DFT results

With HSE06, we obtain for the (110) facet of magnesium niobium oxide (Mg2Nb2O7) (C2/m) (5.2 Å thin film) a surface energy γ of 0.75 J/m2.